Within HSE06 on r2SCAN geometries, a Zn atom (bonded to 4 O at 1.88 to 2.05 Å) in InGaZnO4 in a low-density amorphous state at 5.53 g/cm³ (defect-free, quenched sample 8) (remark: such values missed their lab check; a learned potential made the glass) is found to have a C_Q(⁶⁷Zn) of 23.1 MHz.